Crystal, Case, Method, Remark, Result
"I-covered InP(110) at a coverage of 1.4 I atoms/nm², starting from the clean surface", "reaction HI(g) → I(surface) + 1/2 H2(g), cell area 1.47 nm²", HSE06//r2SCAN+rVV10, r2SCAN+rVV10 missed its lab check on metals, mean energy change of the reaction on going from zero to this coverage -0.85 eV
"initially bare α-Al2O3(0001), after replacing 5.1 O per nm² by 2 F each", "reaction O(surface) + 2 HF(g) → 2 F(surface) + H2O(g), 1.37 nm² cell", RPBE//r2SCAN+rVV10, not checked against measurements, average reaction energy from 2.9 per nm² to this coverage -2.04 eV
"4H polytype SiC(112̄0), adsorbed I coverage 1.9 nm⁻² on the initially clean surface", "reaction HI(g) → I(surface) + 1/2 H2(g), cell area 1.07 nm²", r2SCAN+rVV10, this method missed its lab check on metals, mean energy change of the reaction on going from zero to this coverage -1.53 eV
"silicon (100) surface, initially bare with p(2×2) buckled dimers, with 13.5 × 10¹⁴ S atoms/cm² adsorbed", "reaction H2S(g) → S(surface) + H2(g), cell area 1.18 nm²", RPBE//r2SCAN+rVV10, "r2SCAN+rVV10 missed its lab check on metals; a rebuilt layer, which a real surface needn't reach", mean energy change of the reaction on going from zero to this coverage -1.02 eV